{"formula": "tetragonal ordered Mg0.4Zn0.6O", "sg": "I4/mmm, No. 139", "case": "(001) biaxial strain, ε = +3%", "xc": "PBEsol", "remark": "without LO-TO splitting", "top optical phonon [cm⁻¹]": 610}
{"formula": "orthorhombic ordered Hf0.25Zr0.75N", "sg": "Pmmm, No. 47", "xc": "LDA (VWN)", "density of states within about 0.2 eV of the Fermi level [states/eV per atom]": 0.308}
{"formula": "cubic CuNiTe", "sg": "F-43m, No. 216", "case": "pressurized to 15 GPa", "xc": "PBEsol", "lowest optical phonon at the zone centre (negative if imaginary) [cm⁻¹]": 164.4}
{"formula": "tetragonal ordered Hg0.5Cd0.5SnSb2", "sg": "I-4, No. 82", "xc": "PET-OMat-S (machine-learned potential)", "remark": "without LO-TO splitting", "top optical phonon [cm⁻¹]": 166}
{"formula": "tetragonal B2NP", "sg": "P-4m2, No. 115", "case": "pressurized to 4 GPa", "xc": "TPSSh", "calculated smallest direct gap [eV]": 1.075}
{"formula": "rhombohedral TlBa2CsI6", "sg": "R3, No. 146", "xc": "r2SCAN", "calculated smallest direct gap [eV]": 4.434}
{"formula": "MgV2Br6", "sg": "C2/m", "case": "on the lattice of MgV2Cl6", "xc": "PBEsol+DMFT", "largest lasting moment of a d shell in the paramagnet [μB]": 2.970, "largest instantaneous moment of a d shell [μB]": 3.072}
{"formula": "L12 Pd3Pt", "case": "(001) biaxial strain, ε = -2%", "xc": "optB86b-vdW", "remark": "doubtful", "mean Fermi velocity [10⁵ m/s]": 2.571}